Simulation summary

silicon carbide (Imm2), V_{Si}^{×} defect, (110)-oriented, in-plane biaxial strain of +2.25%, supercell size 32 atoms; GGA-PBE (remark: doubtful); largest local magnetic moment (spin contribution) 0.199 μB
NaCrSe2 (R-3m), (11-20) surface, 3.7 Å film; GGA-PBEsol; largest local magnetic moment (spin contribution) 2.734 μB
α-sodium iridate, Al_{Ir} defect, 25% Al-doped; GGA-PBEsol; largest local magnetic moment (spin contribution) 0.692 μB
TiVO4(010) surface (Cmmm), t_film = 6.6 Å; GGA-PBE; largest local magnetic moment (spin contribution) 0.991 μB
ordered NiCl1.5Br0.5 (C2/m), two-dimensional (2D) nanosheet, 2-layer stack; rev-vdW-DF2; largest local magnetic moment (spin contribution) 1.425 μB
ScInAl2N4 (P2/m), V_{Sc}^{×} defect, periodic cell with 32 atoms; GGA-PBE; largest local magnetic moment (spin contribution) 0.126 μB
CsSbP2O8 (P-3), N substituting for O (4-fold site), 12.5% N; r²SCAN (remark: doubtful); largest local magnetic moment (spin contribution) 0.604 μB
TaMnRuAl (F-43m); GGA-PBEsol; largest local magnetic moment (spin contribution) 0.820 μB